Calculated properties

Q: What does PBEsol give for a Pt dopant on an Ag site (PtAg) (site 4 of 4) in Ag4HgGe2S7 [Cc] (1 in every 8 substituted) (remark: doubtful)?
A: The ΔE_sub is 1.14 eV.

Q: What does rev-vdW-DF2 give for a Sb dopant on a Te site (SbTe) in 1T-silicon ditelluride (1 in every 36 substituted) (remark: doubtful: it includes the strain energy of another functional's geometry)?
A: The ΔE_sub is 0.55 eV.

Task: estimate the PBEsol result for a Sr dopant on a Cd site (SrCd) in hawleyite (cadmium(II) sulfide) (1 in every 16 substituted).
Answer: ΔE_sub -2.23 eV

Q: What does r2SCAN give for a Mg dopant on a Zn site (MgZn) (9-fold site) in Y3Zn4Al7 [C2/m] (1 in every 12 substituted)?
A: The ΔE_sub is 0.88 eV.

Task: estimate the BEEF-vdW result for As substituting for N (next to 2 Mg and 4 Zr) in MgZr3N4 [I4/mmm] (1 in 20) (remark: doubtful: it includes the strain energy of another functional's geometry).
Answer: ΔE_sub 4.23 eV

Q: What does LDA give for a Ga dopant on an In site (GaIn) (site 2 of 3) in In3Al2PSb4 [Cm] (1 in every 9 substituted) (remark: doubtful: it includes the strain energy of another functional's geometry)?
A: The ΔE_sub is -0.14 eV.

Q: What does MACE-MPA-0 (machine-learned potential) give for a Si dopant on an Al site (SiAl) in YPd2Al [P6_3/mmc] (1 in every 8 substituted)?
A: The ΔE_sub is 0.22 eV.

Task: estimate the PBEsol result for a Cd dopant on a Cu site (CdCu) (site 2 of 2) in Zr2PdNiCu2In2 [P-4m2] (1 in every 8 substituted).
Answer: ΔE_sub 0.34 eV

Q: What does HSE06 give for a Ge dopant on a Mg site (GeMg) in magnesium dioxide [Pa-3] (1 in every 16 substituted) (remark: doubtful: it includes the strain energy of another functional's geometry)?
A: The ΔE_sub is 5.47 eV.

Q: What does HSE06+D3(BJ) give for a Zn dopant on an In site (ZnIn) in In2Bi2Te5 [P-3m1] (1 in every 8 substituted) (remark: doubtful: it includes the strain energy of another functional's geometry)?
A: The ΔE_sub is 0.10 eV.

Task: estimate the LDA result for a Be dopant on an Al site (BeAl) in Ta3Al2C [P4_132] (1 in every 8 substituted) (remark: doubtful: it includes the strain energy of another functional's geometry).
Answer: ΔE_sub 0.53 eV

Task: estimate the HSE06 result for a Sb dopant on a Te site (SbTe) (site 7 of 8) in Hg10SSeTe8 [P1] (1 in every 16 substituted) (remark: doubtful: it includes the strain energy of another functional's geometry).
Answer: ΔE_sub 1.10 eV